Calculated properties

Compound	Symmetry	Theory	r2SCAN high-frequency relative permittivity	experimental value
Sr3NCl3	No. 221	r²SCAN	4.14	-
KLi2F3	No. 36	r²SCAN	1.90	-
Y4CO2Se2	R-3m	r²SCAN	7.85	-
α-spodumene (LiAlSi2O6)	-	r²SCAN	2.76	-
InAlP2	No. 8	r²SCAN	8.30	-
ThIF3	No. 187	r²SCAN	3.44	-
Cs2KScF6	Fm-3m	r²SCAN	2.22	-
Y3Sc2Al3O12	No. 230	r²SCAN	3.66	-
Sr2BiTaO6	R3	r²SCAN	4.63	-
KReO2F4	No. 113	r²SCAN	2.16	-
KNa(BF4)2	No. 155	r²SCAN	1.71	-
Fr3AlCl6	P21/m	r²SCAN	2.65	-
GaAlGe2Te2	No. 160	r²SCAN	9.23	-
Rb2NaGaAs2	No. 49	r²SCAN	6.51	-
RaHfN2	No. 129	r²SCAN	6.47	-
γ-Si3N4	Fd-3m	r²SCAN	4.90	Si3N4 (amorphous): electronic permittivity = 3.8